r2SCAN+rVV10 gives an N atom (in a molecule with no bond to the surface; bonded to 2 N; accepting an H bond from N) of intact adsorbed benzotriazole on NH2/NH-terminated β-Si3N4(0001) with 6.0 NH2 nm⁻² and 6.0 NH nm⁻² (at a coverage of 0.67/nm²) a length of the shortest nitrogen–nitrogen bond of 1.30 Å, a longest N-N bond distance of 1.35 Å, a d(H···A) of the H-bond accepted from N of 2.23 Å and a z coordinate relative to the highest non-hydrogen atom of the slab without adsorbate of 2.4 Å.